First-principles data

C2PSeTi4 (P-6m2), neutral missing titanium atom (VTi) (site 1 of 2), 32-atom host supercell by HSE06 => average DOS within approximately ±0.4 eV of the Fermi level 0.326 states/eV per atom
Nb6MoCr (I4/mmm), Cu substituting for Cr, 1 in 4 by r2SCAN => lattice constant a 4.552 Å, unit-cell edge length c 13.05 Å, avg. dopant–NN distance (8 neighbors) 2.795 Å, per-atom volume change ΔV/V_0 0.274 %
In3AsSSe2 (Pmn21), Si substituting for As, 1 in 4 by PBEsol => ΔE_sub 1.27 eV
ordered H2Al0.5In0.5Cl5 (P1) by r²SCAN+D3(BJ) (remark: doubtful) => harmonic mean of the directional hole effective masses 2.462 m₀
Ge2NiSr(001) surface (Cmcm), thickness t = 4.2 Å by r2SCAN => workfunction 3.32 eV
AuGeTe4, thin (100)-oriented layer, ca. 10 Å thick, in the ordered crystal's own setting, outermost Te sites occupied by Se by HSE06 (remark: doubtful) => average DOS within approximately ±0.2 eV of the Fermi level 0.373 states/eV per atom
Au3Ca2Pd2(001) surface (C2/m), thickness t = 19.2 Å by HISS => computed E_g 0.00 eV
HfAuAl (P-62m), (10-10) surface, 17.5 Å film by r2SCAN => workfunction 4.00 eV
Mo2CoNiSi2 (R3m) by PBEsol (remark: without LO-TO splitting) => highest-frequency Γ mode without LO–TO splitting 344 cm-1
Ni2P2Sc(100) surface (I4/mmm), thickness t = 5.6 Å by r2SCAN => mean nearest-neighbour distance 2.289 Å, film thickness measured between the outermost atomic centers 4.019 Å, minimum nearest-neighbour distance 2.160 Å
ordered ScTe0.5Se0.5(11-20) surface (P6_3/mmc), thickness t = 3.9 Å by PBEsol => workfunction 3.88 eV
VRuRhZn (F-43m), (110) surface, 4.2 Å film by MACE-MPA-0 (machine-learned potential) => surface energy σ 1.87 J/m^2
ordered Hf0.2Zr0.8C (I4/mmm) by PBEsol => average DOS within approximately ±0.4 eV of the Fermi level 0.144 states/eV per atom
AsRhTi (P31m), neutral missing rhodium atom (VRh), 27-atom cell, μ_i = μ_i(pure element) by PBEsol => ΔE_f 1.38 eV
ordered Ba0.5Ca0.5P (P-6m2) by PBEsol => computed E_g 0.24 eV
Ba2NiPt (R3m), neutral missing nickel atom (VNi), 28-atom cell, μ_i = μ_i(pure element) by PBEsol => ΔE_f 0.31 eV
InIrNb(10-10) surface (P-62m), thickness t = 13.3 Å by LDA => workfunction 4.44 eV
Au2BaCa2(100) surface (I4/mmm), thickness t = 4.8 Å by r2SCAN => mean nearest-neighbour distance 2.943 Å, film thickness measured between the outermost atomic centers 3.627 Å, minimum nearest-neighbour distance 2.764 Å
Bi6S5SeTe3 (Cm) by LDA (remark: doubtful: it includes the strain energy of another functional's geometry) => formation energy referenced to the R-3m phases of Bi2Se2Te and Bi2S2Te 0.254 meV atom⁻¹
Ca6GePd2(10-10) surface (P-62m), thickness t = 20.1 Å by r²SCAN+SOC => average DOS within approximately ±0.2 eV of the Fermi level 0.681 states/eV per atom
N4Nb2VZr (Pmm2) by AM05 (remark: doubtful: it includes the strain energy of another functional's geometry) => heat of formation -1.49 eV per atom
ZrRuP (P31m), neutral P vacancy (next to 6 Ru and 3 Zr), 27-atom cell, from the pure elements by AM05 (remark: doubtful: it includes the strain energy of another functional's geometry) => ΔE_f 3.00 eV
Cr2Si2Yb (I4/mmm), ytterbium-site calcium (CaYb), sublattice concentration 1/5 by PBEsol => lattice constant a 3.731 Å, unit-cell edge length c 10.83 Å, avg. dopant–NN distance (8 neighbors) 2.927 Å, per-atom volume change ΔV/V_0 0.874 %
Au2F8Zn (P2_1/c) by r²SCAN+D4 => computed widest band gap in the vicinity of the Fermi level 2.310 eV, computed energy gap between occupied and unoccupied states 2.310 eV